First-principles data

[HSE06 hybrid DFT] O vacancy in the interfacial region between an amorphous Al2O3 film and the ZnO(11-20) substrate, 5.5 Å into the ZnO from interface 1, at a site bonded to 4 Zn (remark: one site in one model; a metastable level; this method missed its lab check): E_T,vert(+2→+1) − E_V(ZnO) = 2.77 eV, structural relaxation energy after vertical charging, q = +2 to q = +1 = 0.88 eV, E_T,vert(+1→+2) − E_V(ZnO) = 0.60 eV, structural relaxation energy after vertical charging, q = +1 to q = +2 = 1.29 eV, mass-weighted distortion ΔQ (+2/+1) = 6.4 amu^½ Å